First-principles data

## Ge2NiOsSi2Y2 (space group #6)
HSE results
atomic volume: 17.8 Å³/atom

## Sc5Se4Sn (space group #87)
PET-OMAD-S (machine-learned potential) results
atomic volume: 20.7 Å³/atom

## B4Co4MgSc (space group #123), neutral vacancy on the Sc sublattice (V_{Sc}), supercell of 40 atoms
HSE results
electronic DOS in a window of about ±0.4 eV centered on the Fermi energy: 0.214 states/eV per atom

## Ni3N (space group P6322), (11-20) surface, 11.4 Å film
r²SCAN results
electronic DOS in a window of about ±0.2 eV centered on the Fermi energy: 0.649 states/eV per atom

## Cu3AsS4 (space group P-43m), Ru substituting for As, 1 in 4
SCAN+rVV10 results
electronic DOS in a window of about ±0.4 eV centered on the Fermi energy: 0.390 states/eV per atom

## As3SbSi2Zn2 (space group #5), Sn replacing Sb (Sn_{Sb}), 1 out of 4
LDA results
remark: doubtful: it includes the strain energy of another functional's geometry
ΔE_sub: 0.77 eV

## In3Se8TiZr3 (space group #166), neutral antisite Se on the Zr sublattice (Se_{Zr}), relative to the pure elements, supercell of 30 atoms
GGA-PBEsol results
E_form: 3.23 eV

## AgAuPd2Sn4 (space group #164)
HSE results
theoretical band-gap energy: 0.00 eV